At the GGA-PBE level, a neutral Se vacancy (site 2 of 2) in Sr2SeS (P4/nmm) (32-atom cell) shows a mean outward NN displacement Δr around the defect of -0.005 Å and a largest atomic shift in the host crystal of 0.019 Å.

At the GGA-PBE level, a neutral B vacancy (site 3 of 5) in As6 B5 Ga1 (#8) (36-atom cell) shows a mean outward NN displacement Δr around the defect of -0.067 Å and a largest atomic shift in the host crystal of 0.385 Å.

At the r²SCAN level, a neutral N vacancy (next to 3 Hf and 3 Zr) in Hf3Zr2N5 (C2/m) (30-atom cell) shows a mean outward NN displacement Δr around the defect of 0.040 Å and a largest atomic shift in the host crystal of 0.051 Å.

According to PBE+D3(BJ), neutral antisite S on the W sublattice (next to 6 Se) in S1 Se3 W2 (#156) (24-atom cell) has a mean outward NN displacement Δr around the defect of 0.030 Å and a largest atomic shift in the host crystal of 0.199 Å.

At the DFT-LDA level, neutral antisite Pd on the Ti sublattice in titanium platinum palladium silicide (TiPtPd2Si4) (#6) (32-atom cell) shows a mean outward NN displacement Δr around the defect of 0.014 Å and a largest atomic shift in the host crystal of 0.169 Å.

According to GGA-PBE, a neutral Ta vacancy in M'-yttrium tantalate (#13) (24-atom cell) has a mean outward NN displacement Δr around the defect of 0.193 Å and a largest atomic shift in the host crystal of 0.336 Å.

According to r²SCAN, a neutral Al vacancy in cubic cesium hexafluoroaluminate (40-atom cell) has a mean outward NN displacement Δr around the defect of 0.400 Å and a largest atomic shift in the host crystal of 0.400 Å.

According to GGA-PBE, a neutral Au vacancy in A15 Zr3Au (32-atom cell) has a mean outward NN displacement Δr around the defect of 0.035 Å and a largest atomic shift in the host crystal of 0.035 Å.

According to GGA-PBE, neutral antisite Sn on the Ge sublattice (site 1 of 3) in Ge3 Se1 Sn1 Te3 (#1) (under -1% of biaxial strain in the (001) plane (on the ordered crystal's own axes), 32-atom cell) has a mean outward NN displacement Δr around the defect of 0.090 Å and a largest atomic shift in the host crystal of 0.120 Å.

At the GGA-PBE level, neutral antisite Si on the Mn sublattice in lanthanum manganese silicide (LaMn2Si2) (#139) (25-atom cell) shows a mean outward NN displacement Δr around the defect of 0.107 Å and a largest atomic shift in the host crystal of 0.113 Å.

According to DFT-LDA, a neutral O vacancy in ScAlO3 (scandium aluminate) (#148) (40-atom cell) has a mean outward NN displacement Δr around the defect of -0.011 Å and a largest atomic shift in the host crystal of 0.049 Å.

At the PBE+D3(BJ) level, neutral antisite Li on the Ti sublattice (site 2 of 2) in lithium titanium sulfide (LiTi3S6) (#164) (30-atom cell) shows a mean outward NN displacement Δr around the defect of 0.035 Å and a largest atomic shift in the host crystal of 0.199 Å.

At the PBE+D3(BJ) level, a neutral Al vacancy (next to 2 Cl and 4 Se) in Al2 Br1 Cl1 Se2 (#25) (under -1.2% of biaxial strain in the (001) plane (on the ordered crystal's own axes), 24-atom cell) shows a mean outward NN displacement Δr around the defect of -0.024 Å and a largest atomic shift in the host crystal of 0.716 Å.

At the GGA-PBE level, a neutral O vacancy (site 4 of 4) in monoclinic lanthanum tantalate (24-atom cell) shows a mean outward NN displacement Δr around the defect of 0.023 Å and a largest atomic shift in the host crystal of 0.163 Å.

At the PBE+D3(BJ) level, a neutral S-on-Se antisite in SeS2 (C2) (24-atom cell) shows a mean outward NN displacement Δr around the defect of -0.077 Å and a largest atomic shift in the host crystal of 0.084 Å.

According to GGA-PBEsol, a neutral In vacancy (site 3 of 5) in As2 In5 P3 (#8) (30-atom cell) has a mean outward NN displacement Δr around the defect of -0.263 Å and a largest atomic shift in the host crystal of 0.511 Å.

According to GGA-PBE, neutral antisite Hf on the Ba sublattice (site 1 of 2) in barium hafnium tin oxide (Ba3Hf2SnO9) (#164) (30-atom cell) has a mean outward NN displacement Δr around the defect of 0.001 Å and a largest atomic shift in the host crystal of 1.442 Å.

At the r²SCAN level, a neutral Ag vacancy (site 5 of 8) in Ag12Sn3Sb (Pmm2) (32-atom cell) shows a mean outward NN displacement Δr around the defect of -0.035 Å and a largest atomic shift in the host crystal of 0.081 Å.

According to GGA-PBEsol, a neutral C vacancy (site 1 of 2) in Ti4C3N (R-3m) (32-atom cell) has a mean outward NN displacement Δr around the defect of 0.074 Å and a largest atomic shift in the host crystal of 0.075 Å.

According to GGA-PBEsol, neutral antisite Zn on the Hg sublattice (next to 4 S) in Hg2 S4 Se1 Zn3 (#8) (30-atom cell) has a mean outward NN displacement Δr around the defect of -0.177 Å and a largest atomic shift in the host crystal of 0.201 Å.

At the GGA-PBE level, a neutral O vacancy (4-fold site) in monoclinic hafnia (24-atom cell) shows a mean outward NN displacement Δr around the defect of -0.004 Å and a largest atomic shift in the host crystal of 0.054 Å.

According to r²SCAN, neutral antisite Zr on the Ir sublattice in Zr-Ir compound Zr2Ir (#140) (24-atom cell) has a mean outward NN displacement Δr around the defect of 0.076 Å and a largest atomic shift in the host crystal of 0.089 Å.

According to r²SCAN, a neutral Ga vacancy in indium aluminum gallium oxide (InAl2GaO6) (#146) (40-atom cell) has a mean outward NN displacement Δr around the defect of 0.178 Å and a largest atomic shift in the host crystal of 0.275 Å.

At the r²SCAN level, a neutral Ba vacancy in BaS2 (barium disulfide) (#15) (24-atom cell) shows a mean outward NN displacement Δr around the defect of 0.037 Å and a largest atomic shift in the host crystal of 0.144 Å.

At the r²SCAN level, a neutral N vacancy (site 1 of 5) in Ga6 N5 P1 (#156) (36-atom cell) shows a mean outward NN displacement Δr around the defect of -0.068 Å and a largest atomic shift in the host crystal of 0.175 Å.

According to GGA-PBE, a neutral lattice vacancy in Si (silicon) (32-atom cell) has a mean outward NN displacement Δr around the defect of -0.105 Å and a largest atomic shift in the host crystal of 0.105 Å.

At the r²SCAN level, a neutral Mo vacancy in Mo-Al compound MoAl5 (#182) (48-atom cell) shows a mean outward NN displacement Δr around the defect of 0.006 Å and a largest atomic shift in the host crystal of 0.054 Å.

According to PBE+D3(BJ), neutral antisite Se on the S sublattice in Mo1 S2 Se2 Ta1 (#187) (24-atom cell) has a mean outward NN displacement Δr around the defect of 0.054 Å and a largest atomic shift in the host crystal of 0.056 Å.

At the GGA-PBEsol level, a neutral O vacancy (next to 2 Hf and 1 Sn) in Hf2 O8 Si1 Sn1 (#71) (36-atom cell) shows a mean outward NN displacement Δr around the defect of -0.057 Å and a largest atomic shift in the host crystal of 0.477 Å.

At the GGA-PBEsol level, a neutral In vacancy (site 1 of 3) in gallium indium oxide (GaIn3O6) (#146) (40-atom cell) shows a mean outward NN displacement Δr around the defect of 0.150 Å and a largest atomic shift in the host crystal of 0.194 Å.

At the DFT-LDA level, a neutral Ge vacancy (site 6 of 6) in Ge1 Si1 (#8) (36-atom cell) shows a mean outward NN displacement Δr around the defect of -0.319 Å and a largest atomic shift in the host crystal of 0.453 Å.

At the rev-vdW-DF2 level, a neutral Te vacancy (next to 3 As and 3 Ge) in As1 Ge2 Sb1 Te5 (#156) (36-atom cell) shows a mean outward NN displacement Δr around the defect of -0.035 Å and a largest atomic shift in the host crystal of 0.199 Å.